Simulation summary

Within HSEsol, the (010) surface plane of η-AuSn4 [Ccce] (5.9 Å film) (remark: doubtful) is found to have a near-Fermi-level density of states (DOS, window half-width ≈ 0.2 eV) of 0.424 states/eV per atom. Within r2SCAN meta-GGA, the (10-11) surface plane of Y2Pd4Sn [R-3m] (11.6 Å film) is found to have a near-Fermi-level density of states (DOS, window half-width ≈ 0.2 eV) of 0.504 states/eV per atom. V2GaC [R-3m] was studied in DFT (PBEsol), where its enthalpy of formation equals -0.53 eV per atom. RhTeS2 [R-3m] was studied in SevenNet-l3i5 (machine-learned potential) (remark: without LO-TO splitting), where its ω_max(Γ) equals 337 cm^-1. Within DFT (PBEsol), a substitutional Pd impurity at the Al site in Pt3Al [Pm-3m] (6.25% Pd) is found to have a near-Fermi-level density of states (DOS, window half-width ≈ 0.4 eV) of 0.660 states/eV per atom. A substitutional Cd impurity at the Zn site (10-fold site) in ZrCu2Zn10 [P-1] (1 in 20) was studied in HSE06 hybrid DFT, where its near-Fermi-level density of states (DOS, window half-width ≈ 0.4 eV) equals 0.246 states/eV per atom. The (100) surface plane of RbCl2 [I4/mmm] (11.2 Å film) was studied in HISS, where its theoretical lowest direct bandgap equals 4.121 eV. Li2BaNb2O7 [I4/mmm] was studied in DD-RSH-CAM, where its theoretical largest eigenvalue gap in the neighborhood of the Fermi level equals 3.916 eV and its theoretical energy gap between occupied and unoccupied states equals 3.916 eV. B substituting for O in Zr6NO [P-31c] (1 in 4) was studied in DFT (PBEsol), where its ΔE_sub equals 5.48 eV. The (001) surface of orthorhombic CaZrO3 [Pnma] (8.3 Å film) was studied in DFT (PBEsol), where its IP equals 5.89 eV. A substitutional Cl impurity at the S site in Pd3S4 [Fd-3m] (1 in 32) was studied in HSE06 hybrid DFT, where its ΔE_sub equals 0.34 eV. Within rev-vdW-DF2, a 2D slab of BiSb3SeTe5 [Cm] (2 layers) (remark: doubtful) is found to have an IP of 4.90 eV. Sc substituting for Ca in Ba2CaAl2P4 [P-1] (1 in 4) was studied in r2SCAN meta-GGA, where its theoretical largest eigenvalue gap in the neighborhood of the Fermi level equals 0.558 eV and its theoretical energy gap between occupied and unoccupied states equals 0.000 eV. Within SevenNet-l3i5 (machine-learned potential), the (010) surface plane of Rb2CaZn2Se4 [C2/m] (4.1 Å film) is found to have a surface energy of 0.25 J m⁻². Within PBEsol0, Pb7Se2Te5 [P-1] is found to have a theoretical largest eigenvalue gap in the neighborhood of the Fermi level of 1.508 eV and a theoretical energy gap between occupied and unoccupied states of 1.508 eV. Within HSE12s, the (110) surface plane of MgAu2Bi [P4/mmm] (12.1 Å film) is found to have a theoretical electronic band gap of 0.00 eV. Within DFT (PBEsol), Mg2Pd3Sn [P-3m1] is found to have a bulk elastic modulus of 122 GPa. Within AM05, a substitutional Ni impurity at the Pd site (site 2 of 3) in Zr3Pd4 [R-3] (1 in 16) is found to have a near-Fermi-level density of states (DOS, window half-width ≈ 0.4 eV) of 0.821 states/eV per atom. Zn substituting for Al in Ba2WAlO6 [Fm-3m] (1 in 4) was studied in HSE06 hybrid DFT (remark: doubtful: the run may have ended in a false, metastable or unconverged electronic or spin state), where its ΔE_sub equals 1.49 eV. Within rVV10, Mo4S2TeSe5 [Pm] is found to have a bulk elastic modulus of 49 GPa. A neutral Y interstitial in BaYB12 [Fm-3m] (56-atom cell, from the pure elements) was studied in r2SCAN meta-GGA, where its formation enthalpy equals 4.51 eV. Within HSE06 hybrid DFT, the (110) surface plane of B2 ScZn (9.3 Å film) (remark: doubtful: it includes the strain energy of another functional's geometry) is found to have a surface energy of 1.50 J m⁻². Within DFT (PBEsol), the (11-20) surface plane of Ca2LaAg2Ge2 [R-3m] (9.1 Å film) is found to have a surface energy of 0.98 J m⁻². CoPt4Ni [P4/mmm] was studied in r2SCAN+rVV10, where its near-Fermi-level density of states (DOS, window half-width ≈ 0.2 eV) equals 0.816 states/eV per atom, its spin polarization near EF equals -57.00 % and its maximum local spin moment equals 2.252 μB. Within BEEF-vdW, Y2IrIn [P4/mmm] (remark: doubtful: it includes the strain energy of another functional's geometry) is found to have an enthalpy of formation of -0.68 eV per atom. A substitutional Be impurity at the Mg site in MgZnSi2P4 [I-4] (1 in 5) was studied in GW (G0W0@HSE06), where its theoretical largest eigenvalue gap in the neighborhood of the Fermi level equals 2.191 eV and its theoretical energy gap between occupied and unoccupied states equals 2.191 eV. A neutral vacancy on the Mg sublattice (site 2 of 2) in Mg2CdTeO6 [R3] (40-atom cell) was studied in TM, where its total spin moment ms of the cell equals 2 μB and its maximum local spin moment equals 0.152 μB. Sc2Mn3Cd4 [Fmmm] was studied in HSE06 hybrid DFT, where its near-Fermi-level density of states (DOS, window half-width ≈ 0.4 eV) equals 0.477 states/eV per atom, its spin polarization near EF equals -23.09 % and its maximum local spin moment equals 4.324 μB. A neutral vacancy on the N sublattice (next to 3 Nb and 3 Ta) in ZrTa2NbN4 [P-6m2] (32-atom cell, from the pure elements) was studied in MS-B86bl (remark: doubtful: it includes the strain energy of another functional's geometry), where its formation enthalpy equals 2.65 eV. A substitutional Pb impurity at the Hg site in β-mercury sulfide [F-43m] (3.7% Pb) was studied in SCAN+rVV10 (remark: doubtful), where its total spin moment ms of the cell equals 0.250 μB and its maximum local spin moment equals 0.038 μB. Neutral interstitial In in In2Ga4N5As [P3] (36-atom cell, from the pure elements) was studied in DFT-LDA (remark: doubtful: it includes the strain energy of another functional's geometry), where its formation enthalpy equals 6.77 eV. The (0001) surface plane of Mg3Y2Au4 [P-3m1] (9.5 Å film) was studied in r2SCAN+SOC, where its E_vac − EF equals 3.58 eV.